Computed values

When LiAg₂MoO₃F₃ (R3) is calculated with PET-OMat-S (machine-learned potential), the bulk modulus B0 is 56 GPa.

We ran HSE06 hybrid DFT on Mg₂LaTaO₆ (C2/m) and found that its formation enthalpy is -3.0 eV per atom.

When Eu2MgH6 (P-3m1) is calculated with r2SCAN meta-GGA, the maximum site-projected spin moment is 6.560 μ_B.

When PbTiAs₂O₈ (P3̄) is calculated with DD-RSH-CAM, the computed band gap is 5.6 eV.

We ran r2SCAN+D3(BJ) on Hf3TiS4Se4 (P-3m1) (+0.5% biaxial strain in the (0001) plane) and found that its ΔE vs. the undeformed cell is 0.425 meV per atom and its half-trace of the in-plane stress tensor (compression negative) is 0.778 GPa.

When Hf6CoGa2 (P-62m) (at 8 GPa) is calculated with PBEsol+DMFT, the long-time d-shell moment in the paramagnet (maximum over sites) is 0.088 μ_B, the largest equal-time local magnetic moment of any d shell is 1.422 μ_B and the quasiparticle mass enhancement is 1.024.

When La₂Cu₃ZnSn₄ (P4̄m2) is calculated with r2SCAN meta-GGA, the a-axis length is 4.508 Å, the unit-cell edge length c is 10.76 Å, the ρ is 7.661 g/cm³, the avg. NN distance rNN is 2.760 Å, the shortest Cu nearest-neighbour distance is 2.535 Å and the distance from Cu to its farthest first-shell neighbor is 2.674 Å.

When Ir₂CoPdSi₂ (P3m1) (-2% equibiaxial strain in (0001)) is calculated with HSEsol, the computed band gap is 0.0 eV.